DFT (LDA) run on Ir5Au (P4/mmm) finished: calculated energy gap = 0.00 eV